AuLiTe<sub>4</sub> [No. 13]
functional: MACE-MPA-0 (machine-learned potential)
shear modulus (VRH average): 8.57 GPa
Hill-averaged Young's modulus: 22.92 GPa
Poisson's ratio (Voigt–Reuss–Hill average): 0.338
polycrystalline longitudinal elastic wave velocity v<sub>l</sub>: 2.311 km/s
transverse acoustic velocity v<sub>T</sub> in polycrystalline form: 1.144 km/s
Debye temperature derived from elastic moduli: 122.8 K